Simulation summary

dissociative attachment (e + PtBr → Pt⁻ + Br, gas phase) by PBE0-D3(BJ)//ωB97X-D3(BJ) (remark: not checked against measurements; includes a large, rough spin-orbit shift) → 0 K thermochemical threshold energy 1.03 eV
reaction Sc(CH3CH(CH2)CH3)Cl2* → Sc(CH3C(CH2)CH3)Cl2* + H* on Al/Sc-terminated Al3Sc(111) by r²SCAN+rVV10//rev-vdW-DF2 (remark: the same calculation in rev-vdW-DF2 missed its lab check; the barrier may be too low, as DFT didn't follow the whole path) → barrier height from the adsorbed reactant to the transition state 0.58 eV
copper (Cu) (space group Fm3̄m), pair of substitutional tungsten (replacing copper) and interstitial hydrogen atoms, 108-atom host supercell by RPBE on rescaled r²SCAN geometries (remark: not checked against measurements; only an order of magnitude, with no vibrational entropy) → log10 of the equilibrium association constant K = [XY]/([X][Y]) in dilute solution at 100 °C (pair and free-solute concentrations per host atom) 3.5, log10 of the equilibrium association constant K = [XY]/([X][Y]) in dilute solution at 400 °C (pair and free-solute concentrations per host atom) 2.4
SiI2N(C(CH3)(NCH3))(CH3) adsorbed on Si-terminated IrSi(011) (axes b < a < c) by r²SCAN+rVV10//rev-vdW-DF2 (remark: the same calculation in rev-vdW-DF2 missed its lab check; some starts fell apart, so it may be short-lived) → formation energy relative to CH₄(g), NH₃(g), SiH₄(g), HI(g) and H₂(g) -0.44 eV
subsurface O interstitial at the Si-terminated NbSi₂(101̄2) surface, O coverage 4.9 atoms/nm² (5 per cell), most weakly bound atom at its most stable subsurface site within 2.15 Å of the surface, the rest staying adsorbed by rev-vdW-DF2 → O z-coordinate relative to the top atoms of the clean slab (positive towards vacuum) -1.16 Å, shortest d(O–Si) 1.72 Å, r(O···O) to the closest other O in the layer 2.42 Å, Bader charge on O -1.63 e
HfO₂/nitrided-SiO₂ gate stack on Si(001), mean line of the regular O atoms inside the amorphous SiO2 on the channel's lower face in a stack by r²SCAN ΔSCF on HSE06 geometries (remark: one small model of the interface; includes this model's interface dipole) → O 1s core-level shift (CLS) from the average BE inside the amorphous SiO₂ covering the channel's upper face 0.31 eV
gaseous RuO2Br2, name: dibromodioxoruthenium by ωB97M-V without VV10//ωB97X-D3(BJ) → dipole moment 0.28 D
pristine (111) face of Cu₂O, ordered monolayer of the alcohol C12H26O (R-OH → RO* + H*, R = dodecyl, H* on a surface anion), areal density 4.84 nm⁻², 3-molecule supercell by rev-vdW-DF2 (remark: not checked against measurements; a non-stoichiometric surface may be more stable; not every molecule is bonded to the surface; protons moved, so the layer isn't quite the equation's product; includes a rearrangement of the surface) → energy change per molecule on reaction of the gas with the uncoated surface (negative if energy is released) -1.96 eV, reaction energy per unit area relative to the uncoated surface and gas-phase molecules (negative = favorable) -9.5 eV/nm²